## zinc-blende BN, pair made of B-site Be and B-site Be, charge -1, spin 1/2, about C2v symmetry, nucleus: N with 4 B at 1.56 to 1.58 Å, 5.11 Å from the atom with the most spin, mean of 2 alike
r2SCAN on HSE06 geometries results
remark: in a test radical the isotropic part was over 25% off the all-electron value
isotropic ¹⁴N hfcc: 2.29 MHz
¹⁴N dipolar HFCC A_dip (A∥ = A_iso + 2A_dip): 1.34 MHz

## AlN, pair made of Al-site Ge and a N vacancy, charge -1, spin 1/2, about Cs symmetry, nucleus: N with 4 Al at 1.86 to 1.92 Å, 3.57 Å from the atom with the most spin, mean of 2 alike
DD-PBE0 on HSE06 geometries results
remark: this charge is never the stable one
isotropic ¹⁴N hfcc: 24.1 MHz
¹⁴N dipolar HFCC A_dip (A∥ = A_iso + 2A_dip): 2.79 MHz
¹⁴N nuclear quadrupole coupling constant: 0.25 MHz
Voronoi spin population of the atom: 0.060 electrons